Simulation summary

When Zr_Dy in TlDySe2 (R-3m) is calculated with r²SCAN+rVV10 with HSE06 band edges, the unpaired electron count excluding 4f shells at charge +1 is 0.00, the unpaired electron count excluding 4f shells at charge 0 is 1 and the unpaired electron count excluding 4f shells at charge -1 is 2. When the (11-1) surface of Ba3Al2Se6 (C2/c) (ending in Se over Ba, from the bulk band edges) is calculated with DFT-HSE06, the ionization potential is 5.4 eV. We ran DD-RSH-CAM on B_O in HfSiO4 (I4_1/amd) (remark: further charges may be stable) and found that its trap level Et − Ev (2-/-) is 6.66 eV, its trap depth Ec − Et (2-/-) is 2.26 eV, its trap level Et − Ev (3-/2-) is 7.25 eV and its trap depth Ec − Et (3-/2-) is 1.67 eV. We ran r²SCAN with HSE06 band edges on Va_O in CsBaB3O6 (P321) (Wyckoff position 6g (0.09, 0.5, 0.7)) (remark: further charges may be stable) and found that its trap level Et − Ev (0/2+) is 2.82 eV and its trap depth Ec − Et (0/2+) is 2.85 eV. When Cl_O in La2Zr2O7 (C2/m) (Wyckoff 2c, x = 0, y = 0, z = 0.5) is calculated with r²SCAN with HSE06 band edges, the 0–0 transition energy for hole capture starting from charge state 0 is 4.73 eV, the lattice reorganization energy λ (h⁺ capture, initial q = 0) is 1.17 eV, the ⟨ħω⟩ (h⁺ capture, initial q = 0) is 45 meV, the lower-bound estimate of the Huang–Rhys parameter S for hole trapping in charge state 0 is 26.1, the classical energy barrier for hole capture by multiphonon emission at charge 0 is 2.69 eV and the Eem (radiative h⁺ capture, initial charge 0) is 3.56 eV. When a (110) slab of Zn2P2S6 (C2/m) (S-terminated, with Zn, S, S and P beneath, from the bulk band edges) is calculated with DFT-HSE06, the ionization potential is 6.5 eV. We ran DFT-r2SCAN on a (001) slab of NbSiSb (P4/nmm) (Sb-terminated, with Nb beneath) and found that its specific surface energy is 0.9 J/m2. When a (010) slab of CrB-type YCo (Y-terminated, with Co beneath) is calculated with DFT-r2SCAN, the local magnetic moment of the topmost Co atoms is 1.54 Bohr magnetons. When a (10-11) slab of MnPSe3 (R-3) (P-terminated, with Se beneath) is calculated with r²SCAN+rVV10, the specific surface energy is 0.5 J/m2. We ran r²SCAN+rVV10 with HSE06 band edges on Sr_i in Sr2ZnP2 (Cmc2_1) (remark: further charges may be stable) and found that its 300 K emission peak width (FWHM) for capture of a VBM hole by the +1 charge state is 0.36 eV. When Ti_Al in BaAl4O7 (Pmn2_1) (4b position, fractional coordinates 0.12, 0.68, 0.48) is calculated with DFT-HSE06, the trap level Et − Ev (0/+) is 4.60 eV and the trap depth Ec − Et (0/+) is 1.45 eV. We ran r²SCAN+rVV10 on a (110) slab of Ag2Al2Te3S (C2) (S-terminated, with Al beneath, from the bulk band edges) and found that its ionization potential is 5.6 eV. We ran r²SCAN+rVV10 with HSE06 band edges on Nd_Bi in orthorhombic Bi2Se3 (Pnma) (Wyckoff 4c, x = 0.01, y = 0.25, z = 0.17) (remark: 4f levels left out) and found that its trap level Et − Ev (0/2+) is 0.43 eV and its trap depth Ec − Et (0/2+) is 1.10 eV. We ran DFT-r2SCAN on a (100) slab of Ba2Si (Pnma) (Ba-terminated, with Ba and 2 Si beneath, from the bulk band edges) (remark: The ionisation energy lies outside the usual range, so it may be wrong) and found that its ionization potential is 1.8 eV. When O vacancy in W2O3(PO4)2 (Pnma) (site 4c at 0.33 0.25 0.52) is calculated with r²SCAN with HSE06 band edges (remark: further charges may be stable), the 0–0 transition energy for hole capture starting from charge state +1 is 3.11 eV, the lattice reorganization energy λ (h⁺ capture, initial q = +1) is 0.83 eV, the ⟨ħω⟩ (h⁺ capture, initial q = +1) is 107 meV, the lower-bound estimate of the Huang–Rhys parameter S for hole trapping in charge state +1 is 7.7, the classical energy barrier for hole capture by multiphonon emission at charge +1 is 1.58 eV and the Eem (radiative h⁺ capture, initial charge +1) is 2.28 eV. We ran r²SCAN+rVV10 with HSE06 band edges on Hg2GeO4 (Fddd) and found that its p-type Fermi-level pinning energy relative to the valence band maximum is 0.77 eV and its depth of the n-type pinning level below EC is -0.87 eV.